Computed values

missing O atom near the interface of amorphous SiO2 with amorphous InGaZnO4, atomistic model 2, 6.4 Å into the amorphous InGaZnO4 from interface 2, at a site bonded to 2 Ga + 1 In + 1 Zn / HSE (remark: one site in one model; one charge is only metastable; the glass itself may hold the carrier; includes a wider rearrangement of the stack; not converged with the cell's size; a lower structure may be missing; this method missed its lab check) / transition level above valence band of amorphous InGaZnO4 (+2/0) 3.30 eV / transition level below conduction band of amorphous InGaZnO4 (+2/0) -0.68 eV / transition level above valence band of amorphous SiO2 (+2/0) 4.06 eV / transition level below conduction band of amorphous SiO2 (+2/0) 3.41 eV